Simulation summary

| compound | symmetry | theory | remark | energy of mixing from In6GaAs3Sb4 and In6GaP3Sb4 in the Cm structure [meV/atom] |
|---|---|---|---|---|
| GaIn6AsP2Sb4 | #8 | DFT-LDA | doubtful: it includes the strain energy of another functional's geometry | -1.429 |